Simulation summary

At the PET-OMAD-S (machine-learned potential) level, Cd3Zn3S5Se in Cm (+1% biaxial strain in the (001) plane, other dimensions held) shows a strain energy per atom of 2.040 meV per atom and an average in-plane stress (tensile positive) of 1.417 GPa.